bare Mo(110) versus amorphous Si3N4 with 4.3 NH2 and 4.3 NH per nm², initial uptake of MoO2Br2 after the inhibitor acetylacetone (enol) (100 Pa; a full layer wherever it stays), precursor at 10 Pa by transition-state theory on optB88-vdW//r2SCAN+rVV10 (no better than guessing on published processes) (remark: r2SCAN+rVV10 missed its lab check on sticking probabilities; first steps on ideal surfaces, not a film's selectivity; one patch of a glass that a learned potential made; the limits are for a further step that takes 1 s or no time; the slab has a lower form; this approach missed its lab check on selectivity; uptake on Mo(110) is rough) => lower limit of log10 r_uptake(Mo(110)) − log10 r_uptake(Si3N4) at 250 °C 8.0, lower limit of log10 r_uptake(Mo(110)) − log10 r_uptake(Si3N4) at 400 °C 3.1, lower limit of log10 r_uptake(Mo(110)) − log10 r_uptake(Si3N4) at 550 °C -0.1, upper bound of log_10(r_Mo(110)/r_Si3N4), r = uptake rate, at 250 °C 13.3, upper bound of log_10(r_Mo(110)/r_Si3N4), r = uptake rate, at 400 °C 10.2, upper bound of log_10(r_Mo(110)/r_Si3N4), r = uptake rate, at 550 °C 8.2